Computed values

MgNi₄Ga₃ (Im-3m); DFT (r2SCAN); theoretical bandgap: 0.00 eV
SiGe(001) contacted by HfSi₂; DFT (r2SCAN); specific interfacial energy: 1.41 J m⁻²
AlInP₂(100) [zincblende (110)]/ZnSnP₂(110) heterojunction; r2SCAN+rVV10 with HSE06 band edges; valence band offset Ev(film) − Ev(substrate): -0.303 eV; conduction band offset Ec(film) − Ec(substrate): 0.167 eV
Ag(111)/CaF₂(111) interface; r2SCAN+rVV10; closest atomic contact across the interface: 2.69 Å; interfacial dipole: 0.680 eV
CdSe(0001) contacted by Ca; DFT (r2SCAN); specific interfacial energy: -4.30 J m⁻²
R-3c LaCuO3(01-12) on P4/nmm Ba2OTe(001); r2SCAN+rVV10 with HSE06 band edges (remark: this method failed a lab check: a barrier's change between two metals on one substrate); ΦBn: 1.74 eV; ΦBp: 0.671 eV
Hf₃Si₂(110)/Ca₂Si(001) interface; r2SCAN+rVV10; closest atomic contact across the interface: 2.39 Å; interfacial dipole: 1.89 eV
Ag₂BaSnSe₄(010)/InP(111)B heterojunction; r2SCAN+rVV10 with HSE06 band edges; valence band offset Ev(film) − Ev(substrate): 1.22 eV; conduction band offset Ec(film) − Ec(substrate): 0.715 eV
Sr₂ZnN₂(001)/BaSnO₃(100) heterojunction; r2SCAN+rVV10 with HSE06 band edges; valence band offset Ev(film) − Ev(substrate): 2.40 eV; conduction band offset Ec(film) − Ec(substrate): 1.43 eV
Fm-3m Li2S(110) on Pnma CaSnO3(001); r2SCAN+rVV10; work of interfacial separation: 1.32 J m⁻²; closest atomic contact across the interface: 1.75 Å; interfacial dipole: -0.589 eV
Ag(110)/Ag₃AsS₃(11-20) interface; r2SCAN+rVV10 (remark: this method failed a lab check: work of separation); work of interfacial separation: 1.33 J m⁻²
P4/nmm BaHfN2(001) on Pm-3m BaZrO3(100), fit 3; r2SCAN+rVV10 with HSE06 band edges; valence band offset Ev(film) − Ev(substrate): 1.96 eV; conduction band offset Ec(film) − Ec(substrate): -0.576 eV
Mg(0001)/Ti₂AlC(0001) interface; r2SCAN+rVV10; work of interfacial separation: 2.63 J m⁻²; closest atomic contact across the interface: 2.83 Å; contact potential difference Φ(film) − Φ(substrate): -0.930 eV
Li₂CeP₂(0001)/Bi₂Te₂Se(0001) heterojunction; r2SCAN+rVV10 with HSE06 band edges; valence band offset Ev(film) − Ev(substrate): 0.383 eV; conduction band offset Ec(film) − Ec(substrate): 1.52 eV
SrPd2Si2 (I4/mmm); DFT (r2SCAN); magnetic moment per atom: 0.00 μ_B/atom
HfCuSi2 (P4/nmm), (112) surface; DFT (r2SCAN); specific surface energy: 1.84 J m⁻²
BeZnGe₂As₄ (I-4); DFT (r2SCAN); crystallographic density Dx: 5.11 g/cm^3; cohesive energy of the solid: 3.29 eV atom⁻¹
P63/mmc Re(0001) on P63/mmc InSe(0001); r2SCAN+rVV10 (remark: this method failed a lab check: work of separation); work of interfacial separation: 0.941 J m⁻²
MnPdGe(10-11) (P-62m); DFT (r2SCAN); E_vac − EF: 4.40 eV
KCl(100)/YNiSb(100) interface; r2SCAN+rVV10; work of interfacial separation: 0.705 J m⁻²; interfacial dipole: -2.38 eV
ZnO(11-20)/Lu₂WO₆(100) heterojunction; r2SCAN+rVV10 with HSE06 band edges; valence band offset Ev(film) − Ev(substrate): 1.75 eV; conduction band offset Ec(film) − Ec(substrate): -0.470 eV
ZrSe₃(001)/ZnO(11-20) interface; r2SCAN+rVV10; work of interfacial separation: 0.422 J m⁻²; closest atomic contact across the interface: 2.77 Å; interfacial dipole: -0.791 eV
GaN covered by a-Hf₀.₈Al₀.₂O₁.₁₆N₀.₅; dielectric-dependent PBE0 (remark: a learned potential made the glass); theoretical gate dielectric bandgap: 4.32 eV
SiO₂/HfO₂ (amorphous, dipole layer: Ca oxide); DFT (r2SCAN) (remark: a learned potential made the glass); thickness added by the inserted layer: 2.06 Å; energy per cation relative to the crystalline oxide: -0.651 eV
WTe₂(001)/InBr(110) interface; r2SCAN+rVV10; closest atomic contact across the interface: 3.54 Å; interfacial dipole: -0.0443 eV
KErS₂(10-11)/YF₃(111) heterojunction, coincidence cell 2; r2SCAN+rVV10 with HSE06 band edges (remark: 4f levels left out); valence band offset Ev(film) − Ev(substrate): 5.05 eV; conduction band offset Ec(film) − Ec(substrate): -2.06 eV
Ta₂C(10-10)/CuInO₂(01-12) interface; r2SCAN+rVV10; closest atomic contact across the interface: 1.90 Å; interfacial dipole: -0.258 eV
two-layer SbI₃; r2SCAN+rVV10; interlayer separation energy: 0.195 J m⁻²; interlayer sliding stiffness: 9.60 GPa/nm; van der Waals gap (nucleus to nucleus): 3.37 Å
Ba0.5Pb0.5TiO3/Sr0.5Pb0.5Zr0.25Sn0.75O3 on Sr0.5Pb0.5Zr0.25Sn0.75O3(001); a dielectric-dependent hybrid + spin-orbit coupling (remark: this method failed a lab check: barrier for electrons); conduction band offset Ec(second layer) − Ec(first layer): 1.50 eV
K₂PdCl₄(001)/rhombohedral Al₂O₃(01-12) interface; r2SCAN+rVV10; work of interfacial separation: 0.355 J m⁻²; closest atomic contact across the interface: 2.48 Å; interfacial dipole: -2.94 eV
Li₃P(0001)/rhombohedral Al₂O₃(0001) heterojunction; r2SCAN+rVV10 with HSE06 band edges; valence band offset Ev(film) − Ev(substrate): 3.20 eV; conduction band offset Ec(film) − Ec(substrate): -3.71 eV
film of ErAs(100) on Cs₂S₃(110); r2SCAN+rVV10 with HSE06 band edges (remark: this method failed a lab check: a barrier's change between two metals on one substrate; 4f levels left out); ΦBn: 1.26 eV; ΦBp: 1.16 eV